Calculated properties

Q: What does LAK on r2SCAN geometries give for a Zn atom (neighbours O at 1.86, 1.87 and 2.04 Å; nearest metal Zn at 3.18 Å; 3.69 Å from the defect) at interstitial H (charge +1; as a hydroxyl; nearest metals Zn at 2.4 Å, Zn at 2.4 Å, In at 2.7 Å, In at 2.7 Å and In at 2.7 Å) in amorphous InGaZnO4 with a low mass density of 5.24 g cm⁻³ (remark: such values missed their lab check; a learned potential made the glass)?
A: The C_Q (e²qQ/h) of ⁶⁷Zn is 49.2 MHz and the asymmetry ηQ of the quadrupole coupling tensor is 0.62.